formula & space group & case & method & remark & result \\
\hline
the reaction Al(acac)* → Al* + acac* on Mo(111) & - & acac: acetylacetonate & harmonic transition-state theory on RPBE//rev-vdW-DF2 & DFT didn't follow the whole path & log10 of the forward rate coefficient in s⁻¹ at 200 °C 4.9; log10 of the forward rate coefficient in s⁻¹ at 300 °C 6.4; log10 of the forward rate coefficient in s⁻¹ at 400 °C 7.4; log10(k$_{rev}$/s⁻¹) at 300 °C, per site at unit coverages 5.5 \\
Ir & Fm$\bar{3}$m, #225 & isolated 0.67 nm thick (111) slab, 3 atomic layers, with 7.8 Cl atoms/nm² adsorbed in an ordered layer on the top face, 300 K, current along [10-1] & RPBE on rescaled r2SCAN geometries & not checked against measurements; the adsorbed atoms are so close that they probably repel and overlap & Sharvin conductance per width G$_{Sh}$/W at a Fermi-level offset of -0.2 eV 13.4 G₀/nm; Sharvin conductance per width G$_{Sh}$/W at a Fermi-level offset of -0.1 eV 13.4 G₀/nm; Sharvin conductance per width G$_{Sh}$/W at a Fermi-level offset of +0.1 eV 13.7 G₀/nm; Sharvin conductance per width G$_{Sh}$/W at a Fermi-level offset of +0.2 eV 13.5 G₀/nm \\
isolated neutral Ru–Sn atom pair & - & lowest electronic state found, the interaction energy over the bare nuclei's repulsion & scalar-relativistic r2SCAN & not checked against measurements & screening function at r = 0.35 Å 0.0946; screening function at r = 0.4 Å 0.0743; screening function at r = 0.45 Å 0.0601; screening function at r = 0.5 Å 0.0496; screening function at r = 0.6 Å 0.0340; screening function at r = 0.7 Å 0.0227 \\
clean (110) surface of tungsten & - & reaction CH3S* → CH3* + S* at a full inhibitor layer of methanethiol (bound by MeSH → CH3S* + ½ H2; 8.1 per nm²), 1.48 nm² cell & r2SCAN+rVV10 & this method missed its lab check on layers' densities and losses; a higher saddle may lie on the way; other bonds change too & kinetic barrier 0.82 eV \\
amorphous In-Ga-Zn oxide (In:Ga:Zn = 2:1:3) & - & O atom (bonded to 1 In, 1 Ga and 2 Zn; 3.19 Å from the defect) at an O vacancy holding one H (charge +1; as H on metal; the missing O was bonded to 1 In, 1 Ga and 2 Zn; nearest metals Ga at 1.8 Å, Zn at 2.0 Å, Zn at 2.4 Å, In at 2.6 Å and Zn at 3.5 Å) & LAK on r2SCAN geometries & such values missed their lab check; a learned potential made the glass & ¹⁷O quadrupole coupling C_Q (eQV_zz/h) -2.99 MHz \\
Pca2_1 Hf$_{0.5}$Zr$_{0.5}$O$_2$ (011) slab in vacuum (8 cation layers) & - & polar axis c, Hf and Zr in alternate planes, with 1 × (OH⁻ added on the positive face and H⁺ added on the negative face) per 37 Å² cell & one-shot HSE06 on r2SCAN+rVV10 orbitals and geometries & this method missed its lab check; sensitive to the arrangement of H; the k-mesh can miss a band edge & IE from the bulk valence band edge (P⁺ face) 8.15 eV; E$_{vac}$ − E$_{VBM}$(bulk) at the negative polar surface 6.90 eV \\
amorphous In-Ga-Zn oxide (In:Ga:Zn = 2:1:1) & - & In atom (bonded to 4 O; 2.60 Å from the defect) at interstitial H (charge +1; as a hydroxyl; nearest metals In at 2.6 Å, In at 2.8 Å, In at 2.8 Å, In at 3.0 Å and Ga at 3.1 Å) & LAK on r2SCAN geometries & such values missed their lab check, which had only other elements; a learned potential made the glass & C_Q(¹¹⁵In) 183 MHz \\
otherwise bare Si(001)-(2×1) with one Ga atom immediately beneath the site & - & reaction H* + H* → H2(g) (recombinative desorption) at neighbouring atoms of two dimers in one row (Si-H and Si-H), 2.36 nm² cell & RPBE//r2SCAN+rVV10 & not checked against measurements; a bare dimer is flat rather than buckled in some state; includes a rearrangement after desorption; other bonds change too & desorption energy of the gaseous product -0.46 eV \\
CuAu-ordered GaAlAs2 & P-4m2 & Au on Ga's site, an ordered alloy, with the pure elements as reservoirs & DFT-HSE06 & not checked against measurements & defect formation energy E^f for a mid-gap Fermi level 2.32 eV; preferred defect charge q with the electron chemical potential at mid-gap -1 e; charge-state +1 formation energy (E$_F$ at the VB maximum) 2.45 eV; charge-state 0 formation energy (E$_F$ at the VB maximum) 2.71 eV; charge-state -1 formation energy (E$_F$ at the VB maximum) 3.24 eV; charge-state -2 formation energy (E$_F$ at the VB maximum) 4.21 eV \\
gaseous B(NH3) & - & name: ammineboron & PBE0-D3(BJ)//ωB97X-D3(BJ) & not checked against measurements & anion vertical detachment energy (anion consists of loosely bound fragments) 1.83 eV \\
reaction Rh(hfac)(CO)2(g) + 1/2 SiH4(g) → Rh(s) + 1/2 SiH3OC(CF3)(CHC(CF3)(O))(g) + 1/2 Hhfac(g) + 2 CO(g) & - & Hhfac: hexafluoroacetylacetone (enol), hfac: hexafluoroacetylacetonate & r2SCAN+rVV10//rev-vdW-DF2 & this method missed its lab check, putting depositions too far uphill & reaction energy without zero-point or thermal corrections 1.16 eV; Gibbs free energy change at 200 °C for gaseous reactants and products each at 1 bar -0.02 eV; Gibbs free energy change at 300 °C for gaseous reactants and products each at 1 bar -0.25 eV; Gibbs free energy change at 400 °C for gaseous reactants and products each at 1 bar -0.48 eV \\
N_O defect in melt-quenched amorphous InGaZnO$_4$ (quench rate: 270 K/ps) & - & at an O site originally bonded to Ga at 1.87 Å, Ga at 1.92 Å, In at 2.18 Å, Zn at 2.22 Å & DFT-HSE06 & a learned potential made the glass; not checked against measurements, and a related check on crystals missed; a single hole may be bound too weakly; one site in one model; may include the glass's own relaxation & effective correlation energy U_eff -0.15 eV \\
NH$_2$/NH-terminated β-Si$_3$N$_4$(0001) (6.0 NH$_2$ nm⁻², 6.0 NH nm⁻²) & - & reaction N-H* + Hf(NMe2)4 → N-Hf(NMe2)3* + HNMe2 (first ligand exchange), 1.50 nm² cell & rev-vdW-DF2//r2SCAN+rVV10 & r2SCAN+rVV10 missed its lab check on barriers & activation energy with respect to the adsorbed reactant 0.80 eV; relative energy of the transition state (zero = separated reactants) 0.04 eV; activation energy of the reverse reaction starting from the adsorbed products 0.52 eV; overall activation energy, largest rise from any state to a later one, with desorption included 0.80 eV \\
Cu self-diffusion along the coincidence interface of Cu(111) with N-terminated wurtzite AlN(000-1) & - & matched at 13:9 surface cells, rotated by 13.9°, AlN strained by -2.2% and -2.2% & DFT-r2SCAN & this method missed its lab check; an idealized interface & energy barrier for copper-vacancy migration parallel to [$\bar{1}$01] 1.11 eV; energy barrier for copper-vacancy migration parallel to [1$\bar{2}$1] 1.11 eV; migration energy of the Cu self-interstitial atom (SIA) in the [$\bar{1}$01] direction 0.51 eV; migration energy of the Cu self-interstitial atom (SIA) in the [1$\bar{2}$1] direction 0.51 eV \\
combined attack of HF and H$_3$O⁺ on a Si(NH$_2$)$_3$-N(CH$_3$)SiH$_3$ cluster representing SiCN with Si–N bond rupture in aqueous medium & - & 3 further explicit waters, etchant at 1 mol/L, its parts already together, associative path & ωB97M-V/C-PCM//B3LYP-D4 & this method missed its lab check & Gibbs free energy of association of the separated reactants into the reactant complex at 25 °C -50.6 kJ/mol; first transition-state free energy referenced to the reactants at infinite separation (silicon–fluorine bond formation, 25 °C) -27.9 kJ/mol; relative Gibbs energy of intermediate 1 (adduct, 25 °C, separated reactants = 0) -113.5 kJ/mol; Gibbs free energy change ΔG on going from the separated reactants to the second TS (Si–O bond formation) at 25 °C -84.9 kJ/mol; relative free energy at 25 °C of the adduct formed as the second intermediate, with the sum of the isolated reactants set to zero -88.8 kJ/mol; TS3 Gibbs energy vs. free reactants (2 H transfers, 25 °C) -80.5 kJ/mol \\
reaction Ta(N(CH3)2)5(g) + 2 SiH4(g) → TaSi2(s) + 5 CH3NCH2(g) + 13/2 H2(g) & - & - & rev-vdW-DF2 & this method missed its lab check, putting depositions too far uphill & reaction energy without zero-point or thermal corrections 5.23 eV; Gibbs free energy change at 200 °C for gaseous reactants and products each at 1 bar -1.45 eV; Gibbs free energy change at 300 °C for gaseous reactants and products each at 1 bar -2.63 eV; Gibbs free energy change at 400 °C for gaseous reactants and products each at 1 bar -3.83 eV \\